Bi3SbSTe5 (Cm), neutral Bi vacancy (site 2 of 3), 30-atom cell by MS0 (remark: doubtful: the moment doesn't fit the electron count, so bands are partly filled on this k-mesh) -> calculated largest gap near E<sub>F</sub> 0.384 eV, calculated ε(lowest unoccupied) − ε(highest occupied) 0.000 eV
HfZr<sub>2</sub>Ru<sub>3</sub> (P4/mmm, No. 123), Nb-for-Hf substitution, 1 in every 4 substituted by PBEsol -> mean density of states in a window of roughly ±0.4 eV centred on E<sub>F</sub> 0.431 states/eV per atom